Simulation summary

| formula | space group | system | functional | mean distance to the nearest neighbour [Å] | height between the outermost atoms [Å] | mean spacing of the layers [Å] |
|---|---|---|---|---|---|---|
| MoReS4 | Cm | sheet, 2 layers | r2SCAN+D3(BJ) | 2.371 | 9.329 | 6.120 |